{"compound": "O vacancy with added NH near the interface of monoclinic HfO₂(001) on amorphous SiO₂", "system": "2.0 Å into the amorphous SiO2 from interface 1", "method": "DFT (r2SCAN)", "remark": "one site in one model; not checked against measurements", "NH binding energy (positive = bound) vs. the free radical, charge state +2 before and after [eV]": 1.75, "NH binding energy (positive = bound) vs. the free radical, charge state +1 before and after [eV]": 4.45, "binding energy (positive if bound) relative to a free NH radical (Fermi level at the VBM of monoclinic HfO2) [eV]": 3.03, "binding energy (positive if bound) relative to a free NH radical (Fermi level at mid-gap of monoclinic HfO2) [eV]": 4.46}
{"compound": "regular Si-Si bond with added NH near the interface of SiO2 on Si(001)", "system": "0.2 Å into the amorphous SiO2 from interface 2", "method": "DFT (r2SCAN)", "remark": "one site in one model; a lower structure may be missing; not checked against measurements", "NH binding energy (positive = bound) vs. the free radical, charge state 0 before and after [eV]": 4.65, "ΔEb (positive if bound) relative to a free NH radical for EF = E_VBM(Si) [eV]": 4.65, "binding energy relative to an isolated NH radical (positive if bound), EF at the middle of the Si gap [eV]": 4.65, "passivation energy relative to a free NH radical (positive for binding), EF at the conduction-band edge of Si [eV]": 4.65}
{"compound": "an O vacancy with added NH near the interface of Al2O3 on cation-terminated In0.5Ga0.5As(001)", "system": "0.1 Å into the In0.5Ga0.5As from interface 1, the upper cation-terminated (001) face of In0.5Ga0.5As against Al2O3", "method": "hybrid DFT (HSE06)", "remark": "one site in one model; includes a wider rearrangement of the stack; not checked against measurements", "NH binding energy (positive = bound) vs. the free radical, charge state 0 before and after [eV]": 4.14, "energy released on binding a free NH radical, EF at the VBM of In₀.₅Ga₀.₅As [eV]": 4.14, "binding energy relative to an isolated NH radical (positive if bound), EF at the middle of the In₀.₅Ga₀.₅As gap [eV]": 4.14, "NH removal energy to a free NH radical with EF at the In₀.₅Ga₀.₅As conduction-band minimum [eV]": 4.14}